Rh3IrMo8Nb4 (space group Cm, no. 8), -3% biaxial strain in the (001) plane / DFT-r2SCAN / density of states within about 0.4 eV of the Fermi level: 0.982 states/eV per atom / energy relative to the unstrained cell: 50.01 meV/atom / mean in-plane stress, positive in tension: -17.62 GPa
BiAu5O5 (space group C2/m, no. 12) / DFT-PBEsol / density of states within about 0.4 eV of the Fermi level: 0.407 states/eV per atom
Ni7LaO12 (space group Im-3, no. 204) / DFT-PBEsol / density of states within about 0.4 eV of the Fermi level: 0.691 states/eV per atom / spin polarisation near the Fermi level: -20.61 % / largest spin moment on one atom: 0.454 μB
Mo3TiS6Te2 (space group P3m1, no. 156), +1.6% biaxial strain in the (0001) plane / HSE06+D3(BJ) / density of states within about 0.4 eV of the Fermi level: 0.156 states/eV per atom
Y5Ge3 (space group P63/mcm, no. 193), at 6 GPa / DFT (LDA) / density of states within about 0.4 eV of the Fermi level: 0.630 states/eV per atom
HfSbTe4 (space group C2, no. 5) / DFT (LDA) / density of states within about 0.4 eV of the Fermi level: 0.521 states/eV per atom
TaCaO3 (space group I4/mcm, no. 140), on the lattice of SrTaO3 / DFT (LDA) / density of states within about 0.4 eV of the Fermi level: 0.296 states/eV per atom
ZnSn3Cu2O6 (space group P4mm, no. 99) / r2SCAN+rVV10 / density of states within about 0.4 eV of the Fermi level: 0.233 states/eV per atom
Bi3Ca7O2 (space group I4/mmm, no. 139) / HISS / density of states within about 0.4 eV of the Fermi level: 0.328 states/eV per atom
Al7Ni2Nb2Ta (space group Cm, no. 8), -3% uniaxial strain along [010] / optB86b-vdW / density of states within about 0.4 eV of the Fermi level: 0.594 states/eV per atom
MoWTa2Se8 (space group P-6m2, no. 187), +1.6% uniaxial strain along [11-20], other dimensions held / HSE06+D3(BJ) / density of states within about 0.4 eV of the Fermi level: 0.272 states/eV per atom
WTa11 (space group Cmmm, no. 65), +1.5% biaxial strain in the (001) plane / BEEF-vdW / density of states within about 0.4 eV of the Fermi level: 1.253 states/eV per atom